Si6GeCSn4 in Pm, 1:1 superlattice by MACE-MPA-0 (machine-learned potential) (remark: doubtful: it relaxed to a cell whose proportions differ from the given one's by over 8%) => bulk modulus 57 GPa
PdPtAu2 in P-6m2, 1:1 superlattice by LDA => bulk modulus 227 GPa
ordered FeTe0.5Se0.5S in Pm, 1:1 superlattice by MACE-MPA-0 (machine-learned potential) => bulk modulus 96 GPa
ordered In0.25Ga0.25Al0.5As0.25P0.5Sb0.25 in Pm, 1:1 superlattice by PET-MAD-S 1.6 (machine-learned potential) => bulk modulus 63 GPa
ordered Hf0.5Zr0.5N in P-6m2 by PET-MAD-S 1.6 (machine-learned potential) => bulk modulus 224 GPa
ordered NbAs0.25P0.75 in Cm by MACE-MPA-0 (machine-learned potential) => bulk modulus 203 GPa
CoCuAl2 in P21 by PET-OMat-S (machine-learned potential) => bulk modulus 137 GPa
TaNbW2Ge2Si6 in Pm, 1 + 1 superlattice by PET-MAD-S 1.6 (machine-learned potential) => bulk modulus 169 GPa
CoNiTe4 in P-3m1, 1 + 1 superlattice by AM05 => bulk modulus 60 GPa
ordered In0.5Al0.25Ga0.25S0.25Se0.75 in P3m1, 1:1 superlattice by PET-OMat-S+D3(BJ) (machine-learned potential) => bulk modulus 32 GPa
TiCrN2 in P4/nmm, 2 + 2 superlattice by MACE-MPA-0 (machine-learned potential) (remark: not the ground state) => bulk modulus 199 GPa
Zr2SO in P-6m2 by MACE-MPA-0+D3(BJ) (machine-learned potential) => bulk modulus 134 GPa
Au2CuIn in Pmmm by MACE-MPA-0 (machine-learned potential) => bulk modulus 105 GPa
TiW2VC2 in Pm by PET-MAD-S 1.6 (machine-learned potential) => bulk modulus 267 GPa
HfNbSi2C4 in P3m1, 1:1 superlattice by PET-OMat-S (machine-learned potential) => bulk modulus 172 GPa
ordered HgTe0.25S0.25Se0.5 in P3m1, 1:1 superlattice by PET-OMAD-S (machine-learned potential) => bulk modulus 48 GPa
NiAgCu2 in I4/mmm by SevenNet-0 (machine-learned potential) => bulk modulus 130 GPa
MgCdHg4Se6 in C2, 1:1 superlattice by MACE-MPA-0 (machine-learned potential) (remark: doubtful: it relaxed to a cell whose proportions differ from the given one's by over 8%) => bulk modulus 18 GPa
ordered YTa0.5Nb0.5O4 in P-1, 2:2 superlattice by MACE-MPA-0 (machine-learned potential) => bulk modulus 138 GPa
Fe2PtNi in P4/mmm by EAM (force field) => bulk modulus 173 GPa
MoWGe2Si2 in Cmmm, 1 + 1 superlattice by PET-OMat-S (machine-learned potential) => bulk modulus 183 GPa
FeCoB2 in Amm2 by PET-OMat-S (machine-learned potential) => bulk modulus 281 GPa
Cs2Na2TeS in P4mm, 1 + 1 superlattice by PET-MAD-S 1.6 (machine-learned potential) => bulk modulus 18 GPa
Cs2HgPbF6 in P4/mmm, 1:1 superlattice by SevenNet-l3i5 (machine-learned potential) => bulk modulus 46 GPa